PBEsol+SOC gives CdCuO$_2$ (I-42d) a magnetic moment of 0.23 μB per atom.